DFT results

crystal & space group & case & theory & remark & result & measured \\
\hline
Ti$_9$Se$_2$ & Pbam & (0 1 0) surface, slab thickness = 23.0 Å & PBEsol & - & surface energy 1.6 J/m² & - \\
CdHgSTe & R3m & As on the Te site ($\mathrm{As_{Te}}$), on 1 of 7 sublattice sites & PBEsol & - & computed gap between filled and empty levels 0.000 eV & - \\
BiSb (bismuth antimonide) & R3m & (11$\bar{2}$0) surface, slab thickness = 8.9 Å & PBEsol & - & ionization potential 4.4 eV & - \\
beta-Sn-type indium antimonide & - & (1 0 0) surface, slab thickness = 14.5 Å & PBEsol & - & computed band gap 0.0 eV & bulk InSb (zincblende, F-43m): band gap 0.17 eV (300 K) \\
Ge$_5$Si & Imm2 & (0 1 0) surface, slab thickness 6.0 Å, H-passivated & HSE06@PBE & - & electron affinity 3.1 eV & - \\
Ta$_2$NbC$_3$ & P$\bar{3}$m1 & (10$\bar{1}$0) surface, slab thickness = 8.2 Å & r2SCAN & doubtful: it includes the strain energy of another functional's geometry & surface energy 3.4 J/m² & - \\
HgZnTe$_2$ & R3m & (11$\bar{2}$0) surface, slab thickness = 8.9 Å & LDA & - & ionization potential 5.2 eV & - \\
WMo3Se6Te2 & Pm & - & SevenNet-l3i5+D3(BJ) (machine-learned potential) & - & bulk modulus 48 GPa & - \\
PdPtGeSi & Pm & - & PBE & - & computed band gap 0.0 eV & - \\
Ga$_3$AlN$_3$P & P3m1 & S on the N site ($\mathrm{S_{N}}$) (next to 1 Al and 3 Ga), on 1 of 12 sublattice sites & PBEsol & - & lattice constant a 3.366 Å; lattice constant c 11.10 Å; mean distance from the doped site to its 4 nearest neighbours 2.306 Å; change in volume per atom 4.621 % & - \\
Sn2AsBr & Pmn21 & - & rev-vdW-DF2 & - & volume 30 Å³ per atom & - \\
HfO$_2$ (hafnium oxide) & P4$_2$/nmc & (1 0 0) surface, slab thickness = 3.6 Å & r2SCAN & - & surface energy 1.1 J/m² & - \\